Within AM05, a (11-20) film of SrGaAl (~11 Å thick, outermost Al replaced by Sn) is found to have a D(E) averaged from about 0.2 eV below to about 0.2 eV above E<sub>F</sub> of 0.632 states/eV per atom.